IrB (iridium monoboride) [F4̄3m, No. 216] was studied in r²SCAN, where its formation energy equals 0.00 eV per atom.